Simulation summary

Task: estimate the WC result for the (0001) surface plane of trigonal CaMg2Bi2 [#164] (thickness t = 15.2 Å).
Answer: theoretical E_g (direct) 0.618 eV

Q: What does PBE+D3(BJ) give for a neutral Br-on-Pb antisite (next to 3 Br and 3 I) in Pb2BrI3 [P3m1] (24-atom cell)?
A: The average displacement of first-nearest-neighbor atoms away from the defect site is 0.266 Å and the largest atomic shift in the host crystal is 1.769 Å.